DFT results

At the PBEsol level, neutral helium at an interstitial site in vanadia (V2O5) (Cc) (V-rich limit, 28-atom supercell) shows a formation energy of 0.03 eV.

According to PBEsol, the (100) surface of Ca-Zn-Ga-Al compound CaZn2GaAl (Imm2) (12.2 Å thin film) has a work function Φ of 4.00 eV.